DFT results

HfNi2Si2 (space group I4/mmm), Cu replacing Si, 1 in 10 | r2SCAN+rVV10 (remark: doubtful: it includes the strain energy of another functional's geometry) | energy of substitution: 1.89 eV
In4Al3P4As3 (space group Cm), S replacing As (site 2 of 3), 1 in 9 | r2SCAN+SOC (remark: doubtful: it includes the strain energy of another functional's geometry) | energy of substitution: 0.24 eV
Pd4In3Al (space group R3), Cd replacing In, 1 in 12 | SG4 (remark: doubtful: it includes the strain energy of another functional's geometry) | energy of substitution: 0.60 eV
Ca3Ag8 (space group Im-3m), Au substituting for Ag (6-fold site), 1 in 32 | HSE | energy of substitution: -0.55 eV
Sc4InAlN6 (space group P2/m), Pb substituting for Al, 1 in 4 | r2SCAN+rVV10+SOC (remark: doubtful: it includes the strain energy of another functional's geometry) | energy of substitution: 5.79 eV
Ga6Te3SeS2 (space group Cm), Sn substituting for Ga (site 4 of 6), 1 in 18 | HSE06+D3(BJ) (remark: doubtful) | energy of substitution: 1.55 eV
Ru6NiAl7 (space group R-3), Zn substituting for Al (next to 1 Ni and 7 Ru), 1 in 14 | r²SCAN | energy of substitution: 1.71 eV
zinc-blende SiGe (space group F-43m), Nb substituting for Si, 1 in 27 | r2SCAN+rVV10 (remark: doubtful) | energy of substitution: 2.84 eV